DFT-r2SCAN predicts that tetragonal FeCrTeO6 (P42nm, No. 102) has a modulus of elasticity in shear of 105 GPa and a Young's modulus of 270 GPa.
r2SCAN+rVV10 predicts that tetragonal CdMnAl4Se8 (P-4, No. 81) has a modulus of elasticity in shear of 21 GPa and a Young's modulus of 55 GPa.
DFT-PBEsol predicts that Pr3SbTe2 (Immm) has a modulus of elasticity in shear of 28 GPa and a Young's modulus of 74 GPa.
DFT-PBEsol gives tetragonal Ba3Lu2O6 (I4/mmm, No. 139) a modulus of elasticity in shear of 41 GPa and a Young's modulus of 108 GPa.